Simulation summary

According to r²SCAN+D3(BJ), orthorhombic silicon diselenide (+0.5% biaxial strain parallel to (100)) has a longest distance from Si to its first shell of neighbours of 2.282 Å and a strain normal to the (100) plane of -0.338 %.
At the GGA-PBEsol level, GeSi<sub>3</sub> (Cm, no. 8) (ε_[100] = +0.5%, uniaxial) shows a longest distance from Si to its first shell of neighbours of 2.421 Å and a mean transverse strain of -0.107 %.
According to GGA-PBE, titanium monosilicide (TiSi) (Cmmm, no. 65) (ε_[010] = +1%, uniaxial) has a longest distance from Si to its first shell of neighbours of 2.854 Å and a mean transverse strain of -0.277 %.
At the GGA-PBEsol level, Sn<sub>3</sub>GeSi<sub>2</sub>N<sub>8</sub> (Imm2, no. 44) shows a longest distance from Si to its first shell of neighbours of 2.039 Å.
According to r²SCAN, PdNi<sub>7</sub>Ge<sub>4</sub>Si<sub>4</sub> (Pm, no. 6) (ε_[001] = +0.8%, uniaxial) has a longest distance from Si to its first shell of neighbours of 2.825 Å and a mean transverse strain of -0.276 %.
At the GGA-PBEsol level, ZrPtSi<sub>2</sub> (Pmn2<sub>1</sub>, no. 31) (+2.4% biaxial strain parallel to (001)) shows a longest distance from Si to its first shell of neighbours of 2.938 Å and a strain normal to the (001) plane of -2.011 %.
According to r²SCAN, CoPd3Ge2Si2 (Pm) (at 6 GPa) has a longest distance from Si to its first shell of neighbours of 2.668 Å and a change in volume of -3.385 %.
At the DFT-LDA level, protoenstatite (magnesium metasilicate) (-2.4% biaxial strain parallel to (001)) shows a longest distance from Si to its first shell of neighbours of 1.668 Å and a strain normal to the (001) plane of 1.555 %.
According to r²SCAN, Ti<sub>2</sub>PtPdSi<sub>2</sub> (Pmn2<sub>1</sub>, no. 31) (+3% biaxial strain parallel to (100)) has a longest distance from Si to its first shell of neighbours of 2.780 Å and a strain normal to the (100) plane of -2.891 %.
According to GGA-PBE, GeSiO<sub>4</sub> (C2, no. 5) (ε_[100] = +1.5%, uniaxial) has a longest distance from Si to its first shell of neighbours of 1.649 Å and a mean transverse strain of -0.393 %.
According to GGA-PBEsol, Al8C3Si3 (Cm) (+3% biaxial strain in the (001) plane) has a longest distance from Si to its first shell of neighbours of 3.000 Å.
According to GGA-PBEsol, TiMoSi<sub>4</sub> (Amm2, no. 38) has a longest distance from Si to its first shell of neighbours of 2.781 Å.
According to GGA-PBEsol, PtNi<sub>7</sub>Ge<sub>2</sub>Si<sub>6</sub> (Pm, no. 6) (-1.2% biaxial strain parallel to (010)) has a longest distance from Si to its first shell of neighbours of 2.767 Å and a strain normal to the (010) plane of 1.684 %.
According to GGA-PBEsol, Ge<sub>3</sub>Si (C2/m, no. 12) (-2% biaxial strain parallel to (001)) has a longest distance from Si to its first shell of neighbours of 2.416 Å and a strain normal to the (001) plane of 1.333 %.
According to r²SCAN, Si<sub>4</sub>GeSn<sub>3</sub> (Cm, no. 8) (ε_[100] = +1%, uniaxial) has a longest distance from Si to its first shell of neighbours of 2.599 Å and a mean transverse strain of -0.221 %.
At the r²SCAN level, SnSi<sub>3</sub> (Pmn2<sub>1</sub>, no. 31) shows a longest distance from Si to its first shell of neighbours of 2.606 Å.